Relaxed structures from a DFT study of a Si dangling bond (backed by two Si and one Ge) near the interface of SiO2 on Si0.5Ge0.5(001) strained to Si

They can include metastable forms and reference structures, such as a clean host or a free molecule. Learned potentials proposed many of the starting structures, and made any amorphous part.

A reaction's end (ClGe44H6O69Si89, net moment 1 μB), relaxed in HSE06:
209
Lattice="10.8886 0 0 0 10.8886 0 0.5626 0.159 30.5215" pbc="T T T"
O 2.872 8.135 0.124
O 8.388 2.64 0.246
Si 1.703 7.063 0.596
Si 3.945 9.298 0.606
Si 7.274 1.529 0.74
Si 4.41 4.191 0.66
Si 1.369 1.253 0.764
Si 9.463 3.73 0.86
Si 9.239 9.151 0.901
Si 7.657 7.397 1.126
Si 2.808 5.4 1.905
Ge 5.741 2.808 2.048
Ge 0.211 8.206 2.039
Ge 5.615 8.219 1.967
Si 2.843 10.848 2.022
Si 8.379 5.431 2.086
Ge 0.1 2.588 2.224
Si 8.257 10.848 2.162
Ge 4.216 6.757 3.345
Ge 4.247 1.381 3.369
Si 1.552 4.056 3.415
Si 7.044 4.125 3.523
Ge 9.765 6.766 3.484
Si 1.548 9.54 3.481
Si 6.884 9.534 3.505
Ge 9.607 1.255 3.617
Si 2.912 2.748 4.801
Si 2.914 8.168 4.796
Si 8.326 8.175 4.798
Si 8.335 2.752 4.918
Ge 0.231 5.37 4.901
Ge 5.576 5.422 4.855
Ge 5.559 10.901 4.895
Ge 0.16 10.788 4.952
Ge 1.566 1.372 6.239
Ge 6.998 6.816 6.239
Ge 6.979 1.38 6.296
Si 4.21 4.07 6.255
Si 9.692 4.062 6.293
Ge 1.61 6.803 6.26
Si 4.186 9.515 6.25
Si 9.624 9.461 6.291
Si 8.322 5.402 7.639
Si 2.856 10.845 7.646
Ge 0.183 2.73 7.689
Ge 5.598 2.768 7.684
Si 2.903 5.407 7.675
Ge 0.168 8.156 7.66
Ge 5.604 8.207 7.652
Si 8.315 10.847 7.669
Ge 4.193 1.351 9.034
Ge 9.656 1.337 9.085
Si 1.57 4.07 9.075
Si 7.006 4.09 9.075
Ge 4.234 6.802 9.082
Ge 9.667 6.759 9.052
Si 1.528 9.519 9.06
Si 6.973 9.537 9.075
Si 8.32 8.162 10.413
Si 2.905 2.738 10.465
Si 8.323 2.748 10.481
Ge 5.63 5.412 10.491
Ge 11.052 5.374 10.466
Si 2.872 8.203 10.461
Ge 11.045 10.832 10.493
Ge 5.571 10.885 10.458
Si 9.613 9.474 11.83
Ge 1.579 1.349 11.867
Ge 6.93 1.399 11.884
Si 4.24 4.066 11.876
Si 9.677 4.06 11.891
Ge 1.557 6.774 11.854
Ge 7.028 6.81 11.886
Si 4.182 9.568 11.862
Ge 10.974 8.109 13.219
Ge 5.596 8.241 13.202
Si 8.234 10.796 13.177
Ge 11.082 2.721 13.267
Si 2.927 5.407 13.257
Si 8.36 5.407 13.294
Si 2.882 10.88 13.331
Ge 5.577 2.789 13.38
Ge 9.617 1.243 14.502
Si 1.605 4.071 14.648
Ge 4.277 6.847 14.626
Si 1.475 9.438 14.56
Si 7.035 4.144 14.745
Si 6.924 9.536 14.669
Ge 4.187 1.388 14.827
Ge 9.654 6.773 14.766
Si 10.948 10.716 15.855
Si 8.387 2.653 15.96
Si 2.814 8.161 15.972
Ge 11.145 5.378 16.086
Ge 5.83 5.711 16.115
Si 8.269 8.231 16.073
Si 3.031 2.991 16.209
Ge 5.63 10.877 16.179
O 1.096 0.874 16.568
Si 10.095 3.598 17.233
Si 4.243 4.595 17.345
Si 7.332 1.159 17.413
Si 1.844 6.569 17.392
Si 3.989 9.595 17.361
Si 9.447 9.746 17.351
Si 0.823 1.996 17.702
O 2.312 2.648 17.695
Ge 6.949 7.182 17.768
O 3.083 5.627 17.902
O 8.429 10.923 17.898
H 3.076 10.549 18.047
O 5.033 3.959 18.616
H 9.669 3.993 18.587
O 6.826 2.003 18.713
O 1.122 7.193 18.71
O 10.01 8.941 18.665
Si 5.345 8.551 18.897
O 0.357 1.205 19.032
Si 6.339 3.396 19.37
O 7.562 4.468 19.403
Si 10.649 7.66 19.429
O 9.609 6.406 19.459
Si 8.027 6.02 19.628
O 5.941 9.847 19.731
O 4.77 7.533 20.055
Si 10.943 1.242 20.611
O 5.861 3.105 20.869
O 11.048 8.148 20.917
O 9.351 1.186 20.952
O 0.684 2.614 21.152
O 7.74 6.332 21.206
Si 5.649 10.418 21.222
O 0.713 10.786 21.242
O 4.655 0.796 21.281
O 3.271 2.981 21.501
Si 4.726 2.35 21.724
Si 4.582 7.685 21.659
O 7.051 10.914 21.824
O 1.605 4.972 21.899
Si 10.934 9.448 21.867
O 3.064 7.269 22.017
Si 8.608 0.275 22.077
Si 1.794 3.352 22.051
O 4.942 9.218 22.058
O 9.356 9.73 22.111
O 5.554 6.713 22.497
Si 7.045 6.125 22.655
Si 2.336 6.075 22.826
O 6.984 4.57 23.109
O 5.218 2.54 23.256
O 0.767 9.164 23.271
O 8.768 1.01 23.499
O 1.528 2.816 23.546
O 3.461 5.241 23.635
O 7.801 6.947 23.821
O 1.331 6.697 23.917
Si 6.211 3.522 24.076
H 1.985 3.204 24.296
Si 0.683 8.073 24.451
O 10.059 7.759 24.841
Si 8.087 1.236 24.935
O 7.244 2.611 24.91
O 5.347 4.365 25.154
Si 3.912 5.086 25.165
Si 8.59 7.259 25.195
O 7.108 10.858 25.259
O 1.441 8.644 25.736
O 2.763 4.144 25.824
O 4.014 6.535 25.856
O 9.288 1.399 26.005
O 7.896 8.474 26.013
O 8.677 5.894 26.078
O 5.39 8.828 26.149
Si 6.803 9.639 26.281
H 2.839 10.634 26.428
O 0.74 2.657 26.641
Si 4.523 7.665 26.885
Si 2.15 9.445 26.94
Si 10.134 2.201 27.118
Si 1.996 3.549 27.118
O 9.351 3.593 27.429
Si 8.943 5.165 27.501
O 3.254 8.401 27.561
O 6.797 10.353 27.74
O 3.036 2.621 27.93
O 5.157 4.197 27.909
O 1.579 4.792 28.046
O 5.448 6.858 27.985
O 1.046 9.906 28.028
O 10.147 5.976 28.248
O 10.331 1.151 28.345
O 5.314 1.511 28.31
O 7.548 5.225 28.316
Si 4.494 2.863 28.569
Si 5.98 5.421 28.58
H 6.822 7.782 28.636
Cl 8.03 8.127 28.949
Si 6.131 0.277 28.965
Si 0.571 5.507 29.08
Si 11.073 10.786 29.079
O 1.405 6.688 29.81
O 10.039 9.801 29.849
O 5.137 10.181 29.791
O 7.246 0.913 29.945
O 4.434 3.195 30.144
O 1.139 0.439 30.246
O 10.95 4.427 30.153
O 5.732 5.433 30.183
H 2.56 2.431 30.46

A reaction's end (ClGe44H6O69Si89, net moment 1 μB), relaxed in HSE06:
209
Lattice="10.8886 0 0 0 10.8886 0 0.5626 0.159 30.5215" pbc="T T T"
O 8.352 2.566 0.239
Si 3.728 9.406 0.299
Si 1.623 7.076 0.547
Si 4.426 4.176 0.595
Si 7.21 1.486 0.748
H 4.968 8.702 0.726
Si 1.392 1.26 0.761
Si 9.447 3.662 0.813
Si 7.688 7.403 0.927
Si 9.27 9.179 0.879
Si 2.812 5.415 1.824
Ge 5.725 2.815 2.043
Si 8.377 5.419 1.979
Si 2.849 10.82 1.999
Ge 0.204 8.213 2.053
Ge 0.106 2.585 2.209
Si 8.261 10.841 2.169
Ge 5.972 7.985 2.398
Ge 4.244 1.371 3.347
Si 1.555 4.084 3.376
Ge 4.178 6.708 3.37
Si 7.044 4.15 3.479
Ge 9.717 6.776 3.456
Si 1.559 9.536 3.477
Ge 9.615 1.262 3.613
Si 7.009 9.605 3.681
Si 2.909 2.755 4.777
Si 2.916 8.172 4.803
Ge 5.546 0.049 4.931
Si 8.332 2.773 4.894
Ge 0.205 5.386 4.863
Ge 5.577 5.398 4.868
Si 8.397 8.187 4.9
Ge 0.171 10.791 4.948
Ge 1.573 1.38 6.231
Ge 1.602 6.798 6.247
Ge 6.995 6.813 6.248
Ge 6.996 1.405 6.306
Si 4.22 4.041 6.266
Si 9.691 4.069 6.279
Si 4.194 9.512 6.262
Si 9.699 9.467 6.359
Si 8.327 5.403 7.642
Si 2.861 10.852 7.647
Ge 0.186 2.736 7.679
Ge 5.61 2.764 7.71
Si 2.904 5.398 7.661
Ge 0.221 8.15 7.708
Ge 5.611 8.207 7.665
Si 8.331 10.856 7.675
Ge 4.202 1.343 9.046
Ge 9.664 1.348 9.09
Si 1.574 4.071 9.072
Si 7.016 4.096 9.089
Ge 4.229 6.8 9.079
Ge 9.676 6.757 9.057
Si 1.562 9.527 9.091
Si 6.984 9.543 9.078
Si 8.327 8.163 10.415
Si 2.909 2.737 10.465
Si 8.332 2.751 10.493
Ge 5.631 5.417 10.493
Ge 11.058 5.371 10.472
Si 2.893 8.202 10.483
Ge 11.053 10.837 10.498
Ge 5.579 10.879 10.47
Si 9.619 9.477 11.831
Ge 1.587 1.351 11.873
Ge 6.935 1.4 11.891
Si 4.243 4.067 11.878
Si 9.686 4.061 11.902
Ge 1.562 6.774 11.861
Ge 7.032 6.813 11.888
Si 4.199 9.564 11.882
Ge 10.976 8.111 13.221
Ge 5.609 8.238 13.219
Si 8.238 10.794 13.181
Ge 11.089 2.72 13.276
Si 2.932 5.405 13.263
Si 8.363 5.409 13.297
Si 2.888 10.88 13.337
Ge 5.578 2.791 13.384
Ge 9.62 1.241 14.505
Ge 4.284 6.842 14.633
Si 1.478 9.438 14.563
Si 1.611 4.07 14.656
Si 7.037 4.145 14.748
Si 6.933 9.535 14.681
Ge 4.189 1.391 14.833
Ge 9.655 6.776 14.77
Si 10.95 10.714 15.86
Si 8.389 2.652 15.96
Si 2.815 8.158 15.971
Ge 11.146 5.379 16.086
Ge 5.834 5.707 16.124
Si 8.271 8.228 16.087
Si 3.033 2.989 16.22
Ge 5.634 10.88 16.181
O 1.095 0.881 16.564
Si 10.093 3.602 17.234
Si 7.335 1.161 17.416
Si 4.245 4.594 17.354
Si 1.844 6.569 17.394
Si 3.988 9.597 17.354
Si 9.45 9.745 17.36
Si 0.817 1.997 17.704
O 2.308 2.646 17.703
Ge 6.949 7.177 17.783
O 3.083 5.627 17.902
O 8.43 10.924 17.901
H 3.073 10.551 18.038
O 5.034 3.962 18.627
H 9.658 3.998 18.584
O 6.83 2.009 18.712
O 1.117 7.189 18.709
O 10.011 8.941 18.673
Si 5.332 8.547 18.892
O 11.226 1.198 19.023
Si 6.336 3.394 19.383
O 7.556 4.47 19.431
Si 10.647 7.656 19.435
O 9.604 6.405 19.469
Si 8.024 6.02 19.656
O 5.925 9.839 19.731
O 4.736 7.528 20.037
Si 10.929 1.236 20.605
O 5.851 3.082 20.873
O 11.053 8.142 20.919
O 9.337 1.177 20.952
O 0.671 2.608 21.14
O 7.747 6.337 21.235
Si 5.637 10.398 21.227
O 0.707 10.782 21.23
O 4.642 0.775 21.295
O 3.258 2.963 21.499
Si 4.555 7.663 21.644
Si 4.712 2.333 21.73
O 7.042 10.89 21.821
O 1.586 4.964 21.872
Si 10.934 9.446 21.863
Si 1.78 3.347 22.04
O 3.034 7.265 22.006
Si 8.597 0.26 22.076
O 4.938 9.188 22.055
O 9.354 9.722 22.104
O 5.514 6.658 22.455
Si 7.014 6.112 22.667
Si 2.307 6.067 22.81
O 6.992 4.553 23.114
O 5.208 2.529 23.259
O 0.773 9.167 23.265
O 8.744 0.992 23.498
O 1.507 2.822 23.538
O 3.429 5.224 23.611
O 1.29 6.684 23.894
O 7.689 6.967 23.861
Si 6.206 3.507 24.079
H 1.967 3.213 24.285
Si 0.634 8.059 24.424
O 9.987 7.771 24.739
Si 8.09 1.215 24.948
O 7.219 2.576 24.919
O 5.338 4.374 25.133
Si 3.904 5.102 25.139
Si 8.556 7.242 25.197
O 7.169 10.812 25.326
O 1.336 8.602 25.749
O 2.762 4.162 25.813
O 3.999 6.575 25.776
O 9.318 1.402 25.98
O 8.714 5.847 26.015
O 7.911 8.399 26.141
O 5.397 8.847 26.099
Si 6.826 9.59 26.337
H 2.746 10.634 26.297
O 0.759 2.649 26.63
Si 4.509 7.691 26.828
Si 2.103 9.453 26.883
Si 10.15 2.205 27.098
Si 2.01 3.551 27.104
O 9.354 3.585 27.409
Si 8.918 5.147 27.458
O 3.234 8.44 27.483
O 6.801 10.265 27.818
O 3.066 2.628 27.908
O 5.094 4.307 27.87
O 5.382 6.896 27.937
O 1.556 4.79 28.024
O 1.046 9.933 28.009
O 5.48 1.65 28.116
O 7.507 5.211 28.225
O 10.091 5.97 28.241
O 10.327 1.172 28.339
Si 4.548 2.914 28.479
Si 5.962 5.514 28.541
Si 6.053 0.337 28.879
Si 11.4 5.463 29.049
Si 11.082 10.812 29.061
Cl 7.637 7.859 29.502
O 4.771 10.457 29.533
O 1.287 6.646 29.827
O 10.04 9.844 29.839
O 7.094 0.843 30.013
O 4.521 3.148 30.08
O 10.906 4.328 30.076
O 1.165 0.475 30.213
O 5.737 5.443 30.155
H 2.627 2.449 30.502
O 3.21 8.38 30.475

A reaction's end (ClGe44H5O69Si89), relaxed in HSE06:
208
Lattice="10.8886 0 0 0 10.8886 0 0.5626 0.159 30.5215" pbc="T T T"
O 2.883 8.14 0.148
O 8.384 2.658 0.257
Si 4.423 4.154 0.62
Si 1.709 7.062 0.584
Si 3.95 9.305 0.633
Si 1.358 1.264 0.749
Si 7.283 1.537 0.756
Si 9.461 3.756 0.847
Si 7.573 7.457 0.914
Si 9.239 9.182 0.869
Si 2.821 5.39 1.873
Si 8.333 5.484 1.994
Ge 0.206 8.222 2.011
Ge 5.617 8.246 2.016
Si 2.831 10.866 2.022
Ge 5.735 2.805 2.051
Ge 0.092 2.61 2.215
Si 8.273 10.863 2.174
Ge 4.2 6.758 3.339
Ge 4.23 1.396 3.37
Si 1.54 4.082 3.397
Ge 9.72 6.799 3.439
Si 7.033 4.166 3.482
Si 1.529 9.556 3.471
Si 6.879 9.581 3.533
Ge 9.608 1.284 3.622
Si 2.892 2.771 4.796
Ge 5.565 5.432 4.846
Si 2.893 8.177 4.782
Si 8.312 8.202 4.809
Ge 5.531 0.036 4.909
Si 8.317 2.789 4.896
Ge 0.179 5.397 4.861
Ge 0.152 10.806 4.95
Ge 1.558 1.387 6.237
Si 4.197 4.085 6.25
Ge 1.571 6.818 6.234
Ge 6.981 6.828 6.235
Si 4.165 9.518 6.247
Ge 6.965 1.412 6.283
Si 9.672 4.082 6.282
Si 9.616 9.486 6.292
Si 8.306 5.417 7.637
Ge 5.588 8.218 7.65
Si 2.842 10.856 7.644
Ge 0.167 2.746 7.678
Ge 5.581 2.784 7.682
Si 2.874 5.423 7.654
Ge 0.151 8.17 7.659
Si 8.295 10.87 7.659
Ge 4.18 1.361 9.032
Ge 9.651 6.772 9.05
Ge 9.639 1.354 9.078
Si 1.554 4.084 9.066
Si 6.989 4.105 9.073
Ge 4.208 6.813 9.07
Si 1.513 9.532 9.059
Si 6.957 9.554 9.067
Si 8.302 8.176 10.407
Si 2.888 2.749 10.458
Si 8.306 2.76 10.48
Ge 5.606 5.424 10.483
Ge 11.037 5.385 10.463
Si 2.855 8.214 10.459
Ge 11.026 10.845 10.487
Ge 5.556 10.895 10.458
Si 9.597 9.484 11.825
Ge 1.564 1.359 11.862
Ge 6.915 1.408 11.884
Si 4.223 4.074 11.873
Si 9.663 4.07 11.888
Ge 1.543 6.783 11.854
Ge 7.009 6.821 11.878
Si 4.168 9.576 11.861
Ge 10.957 8.119 13.215
Ge 5.582 8.249 13.202
Si 8.218 10.803 13.177
Ge 11.067 2.729 13.264
Si 2.913 5.414 13.256
Si 8.342 5.417 13.288
Si 2.866 10.888 13.327
Ge 5.559 2.796 13.379
Ge 9.604 1.247 14.5
Si 1.592 4.076 14.647
Ge 4.268 6.85 14.626
Si 1.461 9.445 14.558
Si 7.02 4.15 14.741
Si 6.91 9.54 14.672
Ge 4.17 1.393 14.828
Ge 9.637 6.78 14.763
Si 10.934 10.72 15.856
Si 8.372 2.657 15.955
Si 2.801 8.165 15.966
Ge 11.128 5.381 16.08
Ge 5.819 5.712 16.119
Si 8.254 8.234 16.078
Si 3.015 2.994 16.213
Ge 5.614 10.88 16.18
O 1.078 0.882 16.568
Si 10.077 3.604 17.23
Si 4.23 4.597 17.349
Si 7.317 1.164 17.411
Si 1.829 6.572 17.384
Si 3.976 9.592 17.363
Si 9.433 9.749 17.355
Si 0.802 2 17.706
O 2.292 2.653 17.697
Ge 6.942 7.178 17.778
O 3.069 5.632 17.896
O 8.413 10.928 17.896
H 3.061 10.544 18.048
O 5.02 3.967 18.623
H 9.642 4.003 18.58
O 6.814 2.012 18.709
O 1.107 7.199 18.698
O 9.994 8.944 18.669
Si 5.331 8.543 18.898
O 11.221 1.204 19.031
Si 6.322 3.398 19.379
O 7.544 4.472 19.424
Si 10.638 7.661 19.429
O 9.599 6.407 19.461
Si 8.02 6.02 19.654
O 5.921 9.839 19.733
O 4.762 7.516 20.05
Si 10.933 1.231 20.615
O 5.843 3.09 20.872
O 11.052 8.141 20.913
O 9.344 1.167 20.971
O 0.676 2.601 21.154
O 7.759 6.326 21.237
Si 5.646 10.392 21.234
O 0.716 10.775 21.233
O 4.657 0.773 21.309
O 3.261 2.949 21.523
Si 4.721 2.33 21.743
Si 4.579 7.652 21.657
O 7.056 10.872 21.826
O 1.595 4.956 21.885
Si 10.948 9.437 21.87
O 3.059 7.246 22.012
Si 8.607 0.247 22.093
Si 1.783 3.338 22.057
O 4.949 9.181 22.063
O 9.371 9.712 22.127
O 5.544 6.66 22.479
Si 7.043 6.102 22.678
Si 2.33 6.052 22.819
O 7.018 4.541 23.123
O 5.23 2.526 23.268
O 0.801 9.151 23.264
O 8.744 0.975 23.517
O 1.501 2.817 23.555
O 3.451 5.199 23.612
O 1.329 6.676 23.913
O 7.741 6.946 23.868
Si 6.23 3.499 24.092
H 1.971 3.197 24.301
Si 0.677 8.055 24.438
O 10.034 7.762 24.764
O 7.23 2.562 24.941
Si 8.102 1.199 24.972
O 5.367 4.376 25.143
Si 3.928 5.094 25.14
Si 8.601 7.224 25.209
O 7.184 10.798 25.364
O 2.799 4.153 25.832
O 4.016 6.573 25.765
O 1.393 8.608 25.754
O 9.339 1.396 25.991
O 8.759 5.833 26.033
O 7.951 8.381 26.145
O 5.437 8.814 26.177
Si 6.869 9.566 26.377
H 2.815 10.603 26.384
O 0.8 2.632 26.622
Si 4.54 7.639 26.864
Si 2.148 9.415 26.928
Si 10.194 2.189 27.1
Si 2.047 3.53 27.116
O 9.424 3.576 27.429
Si 8.985 5.136 27.476
O 3.264 8.381 27.531
O 3.086 2.588 27.913
O 5.219 4.137 27.904
O 5.398 6.769 27.928
O 6.89 10.23 27.858
O 1.073 9.884 28.046
O 1.605 4.758 28.056
O 7.574 5.168 28.248
O 10.167 5.974 28.236
O 10.379 1.151 28.336
O 5.368 1.449 28.278
Si 4.552 2.81 28.546
Si 6.014 5.408 28.547
Si 6.169 0.234 28.993
Si 0.592 5.501 29.063
Si 11.086 10.774 29.072
Cl 7.753 7.781 29.421
O 1.422 6.688 29.794
O 10.005 9.822 29.819
O 5.133 10.202 29.834
O 7.26 0.909 29.974
O 4.47 3.124 30.131
O 10.965 4.434 30.15
O 5.765 5.382 30.16
O 1.129 0.409 30.27
H 2.527 2.438 30.42
